Calculated properties

HSE06 gives BiGa2Sr (P4/mmm, #123) a lowest optical phonon at the zone centre (negative if imaginary) of -52.91 cm⁻¹.
MACE-MPA-0 (machine-learned potential) predicts that TiZr3Ga2 (Fmm2) (remark: without LO-TO splitting) has a highest zone-center phonon of 171 cm⁻¹.
r2SCAN gives Co2AlSi (Immm) a lattice constant a of 3.938 Å, a lattice constant b of 3.939 Å, a lattice constant c of 5.567 Å, a density of 6.650 g/cm³, a mean distance to the nearest neighbour of 2.411 Å and a mean distance from Co to its 8 nearest neighbours of 2.412 Å.
SevenNet-0 (machine-learned potential) gives Cu4PdSr (F-43m, #216) a formation energy of -0.1 eV per atom.
HSE06 gives Zn4Mg2Se4STe (P1, #1) a calculated band gap of 2.8 eV.
HSEsol gives TiNbPtAl3 (Amm2) a calculated band gap of 0.0 eV.
r2SCAN+SOC gives ZrWC2 (P-6, #174) a density of states within about 0.4 eV of the Fermi level of 0.491 states/eV per atom.
OFR2 gives AlAu2Mg2 (C2/m, #12) a calculated band gap of 0.0 eV.